Fe<sub>3</sub>Rh<sub>4</sub>Zn (#166) by r2SCAN -> electrons per atom (filled shells, Fe 3d) 6.4, band centre from the Fermi level (filled shells, Fe 3d) -4.15 eV, electrons per atom (filled shells, Rh 4d) 8.5, band centre from the Fermi level (filled shells, Rh 4d) -3.12 eV, electrons per atom (filled shells, Zn 3d) 10, band centre from the Fermi level (filled shells, Zn 3d) -7.34 eV
Bi<sub>4</sub>V<sub>2</sub>O<sub>11</sub> (#1) by r2SCAN -> electrons per atom (filled shells, O 2p) 4.9, band centre from the valence band top (filled shells, O 2p) -2.35 eV
Rh<sub>3</sub>InAl<sub>2</sub> (#123) by r2SCAN -> electrons per atom (filled shells, Rh 4d) 8.5, band centre from the Fermi level (filled shells, Rh 4d) -2.92 eV, electrons per atom (filled shells, In 5s) 0.9, band centre from the Fermi level (filled shells, In 5s) -7.10 eV, electrons per atom (filled shells, In 5p) 2.0, band centre from the Fermi level (filled shells, In 5p) -4.27 eV
Heusler Ru<sub>2</sub>VGa by r2SCAN -> electrons per atom (filled shells, Ga 4p) 2.3, band centre from the Fermi level (filled shells, Ga 4p) -4.09 eV
TlUCl4 (C2/c) by r2SCAN+U -> electrons per atom (filled shells, Cl 3p) 5.4, band centre from the valence band top (filled shells, Cl 3p) -3.65 eV
Rb5AuSb2 (R-3m) by r2SCAN+rVV10 -> electrons per atom (filled shells, Rb 4p) 6.0, band centre from the valence band top (filled shells, Rb 4p) -12.38 eV, electrons per atom (filled shells, Au 5d) 9.8, band centre from the valence band top (filled shells, Au 5d) -3.73 eV, electrons per atom (filled shells, Sb 5s) 1.8, band centre from the valence band top (filled shells, Sb 5s) -8.09 eV
HfTi2Te (Pnma) by r2SCAN -> electrons per atom (filled shells, Hf 5d) 3.4, band centre from the Fermi level (filled shells, Hf 5d) -2.33 eV, electrons per atom (filled shells, Ti 3d) 3.0, band centre from the Fermi level (filled shells, Ti 3d) -1.32 eV, electrons per atom (filled shells, Te 5s) 1.6, band centre from the Fermi level (filled shells, Te 5s) -13.61 eV
C8H7Br3N2O3 (P-1) by r2SCAN+rVV10 -> electrons per atom (filled shells, C 2p) 2.4, band centre from the valence band top (filled shells, C 2p) -5.77 eV, electrons per atom (filled shells, H 1s) 0.6, band centre from the valence band top (filled shells, H 1s) -6.67 eV, electrons per atom (filled shells, O 2p) 4.6, band centre from the valence band top (filled shells, O 2p) -4.29 eV
Zr<sub>2</sub>CoIrBi<sub>2</sub> (#6) by r2SCAN -> electrons per atom (filled shells, Zr 4d) 3.1, band centre from the valence band top (filled shells, Zr 4d) -2.03 eV, electrons per atom (filled shells, Co 3d) 8.1, band centre from the valence band top (filled shells, Co 3d) -1.20 eV, electrons per atom (filled shells, Ir 5d) 8.1, band centre from the valence band top (filled shells, Ir 5d) -2.69 eV
Hf3Fe4P4 (Immm) by r2SCAN -> electrons per atom (filled shells, Hf 5d) 3.3, band centre from the Fermi level (filled shells, Hf 5d) -3.70 eV, electrons per atom (filled shells, Fe 3d) 6.8, band centre from the Fermi level (filled shells, Fe 3d) -2.76 eV, electrons per atom (filled shells, P 3p) 3.8, band centre from the Fermi level (filled shells, P 3p) -5.26 eV
La<sub>3</sub>SnAs (#62) by r2SCAN+rVV10 -> electrons per atom (filled shells, Sn 5p) 3.0, band centre from the Fermi level (filled shells, Sn 5p) -1.42 eV, electrons per atom (filled shells, As 4s) 1.4, band centre from the Fermi level (filled shells, As 4s) -10.53 eV, electrons per atom (filled shells, As 4p) 3.6, band centre from the Fermi level (filled shells, As 4p) -2.75 eV
YNi2RhGa4 (R-3m) by r2SCAN -> electrons per atom (filled shells, Ga 4s) 1.1, band centre from the Fermi level (filled shells, Ga 4s) -7.16 eV, electrons per atom (filled shells, Ga 4p) 2.3, band centre from the Fermi level (filled shells, Ga 4p) -3.77 eV
C<sub>24</sub>H<sub>12</sub>Br<sub>2</sub>O<sub>6</sub> (#2) by r2SCAN+rVV10 -> electrons per atom (filled shells, C 2p) 2.7, band centre from the valence band top (filled shells, C 2p) -5.22 eV, electrons per atom (filled shells, H 1s) 0.7, band centre from the valence band top (filled shells, H 1s) -7.16 eV, electrons per atom (filled shells, O 2p) 4.1, band centre from the valence band top (filled shells, O 2p) -5.83 eV
La2Zn2Ga (Cmmm) by r2SCAN -> electrons per atom (filled shells, Ga 4s) 1.3, band centre from the Fermi level (filled shells, Ga 4s) -5.87 eV, electrons per atom (filled shells, Ga 4p) 2.4, band centre from the Fermi level (filled shells, Ga 4p) -1.41 eV
Pd<sub>7</sub>CuSb<sub>2</sub> (#139) by r2SCAN -> electrons per atom (filled shells, Pd 4d) 9.4, band centre from the Fermi level (filled shells, Pd 4d) -2.92 eV, electrons per atom (filled shells, Cu 3d) 9.8, band centre from the Fermi level (filled shells, Cu 3d) -1.96 eV, electrons per atom (filled shells, Sb 5s) 1.6, band centre from the Fermi level (filled shells, Sb 5s) -10.20 eV
Sc6Sb2As3Te (C2/m) by r2SCAN -> electrons per atom (filled shells, Sc 3d) 1.8, band centre from the Fermi level (filled shells, Sc 3d) -2.76 eV, electrons per atom (filled shells, Sb 5s) 1.6, band centre from the Fermi level (filled shells, Sb 5s) -9.57 eV, electrons per atom (filled shells, Sb 5p) 4.0, band centre from the Fermi level (filled shells, Sb 5p) -2.64 eV
CsLaPo<sub>2</sub> (#166) by r2SCAN+rVV10 -> electrons per atom (filled shells, Cs 5p) 6.0, band centre from the valence band top (filled shells, Cs 5p) -8.59 eV, electrons per atom (filled shells, La 5d) 1.8, band centre from the valence band top (filled shells, La 5d) -1.66 eV, electrons per atom (filled shells, La 4f) 0.2, band centre from the valence band top (filled shells, La 4f) -0.68 eV
C<sub>2</sub>H<sub>6</sub>NI<sub>2</sub> (#2) by r2SCAN+rVV10 -> electrons per atom (filled shells, I 5p) 5.3, band centre from the valence band top (filled shells, I 5p) -1.29 eV
Sc2CoCu (P4/mmm) by r2SCAN -> electrons per atom (filled shells, Sc 3d) 2.0, band centre from the Fermi level (filled shells, Sc 3d) -1.86 eV, electrons per atom (filled shells, Co 3d) 7.9, band centre from the Fermi level (filled shells, Co 3d) -1.94 eV, electrons per atom (filled shells, Cu 3d) 9.7, band centre from the Fermi level (filled shells, Cu 3d) -3.34 eV
Ba<sub>2</sub>Ag<sub>4</sub>In<sub>3</sub>Ga (#115) by r2SCAN -> electrons per atom (filled shells, Ba 5p) 6.0, band centre from the Fermi level (filled shells, Ba 5p) -13.76 eV, electrons per atom (filled shells, Ag 4d) 9.8, band centre from the Fermi level (filled shells, Ag 4d) -4.99 eV, electrons per atom (filled shells, In 5s) 1.5, band centre from the Fermi level (filled shells, In 5s) -5.39 eV
La<sub>3</sub>Ag<sub>2</sub>Au<sub>9</sub> (#71) by r2SCAN -> electrons per atom (filled shells, La 5d) 2.1, band centre from the Fermi level (filled shells, La 5d) -3.01 eV, electrons per atom (filled shells, La 4f) 0.2, band centre from the Fermi level (filled shells, La 4f) -2.47 eV, electrons per atom (filled shells, Ag 4d) 9.8, band centre from the Fermi level (filled shells, Ag 4d) -4.79 eV
C<sub>14</sub>H<sub>20</sub>BClFeOSn (#2) by r2SCAN+rVV10 -> electrons per atom (filled shells, O 2p) 4.3, band centre from the valence band top (filled shells, O 2p) -5.61 eV, electrons per atom (filled shells, Cl 3p) 5.5, band centre from the valence band top (filled shells, Cl 3p) -2.85 eV
KCuZnS<sub>2</sub> (#67) by r2SCAN -> electrons per atom (filled shells, S 3p) 5.2, band centre from the valence band top (filled shells, S 3p) -2.96 eV
Bi<sub>6</sub>GaNb<sub>3</sub>O<sub>18</sub> (#1) by r2SCAN -> electrons per atom (filled shells, Ga 4p) 0.7, band centre from the valence band top (filled shells, Ga 4p) -3.82 eV, electrons per atom (filled shells, Nb 4d) 2.5, band centre from the valence band top (filled shells, Nb 4d) -3.83 eV, electrons per atom (filled shells, O 2p) 4.9, band centre from the valence band top (filled shells, O 2p) -2.44 eV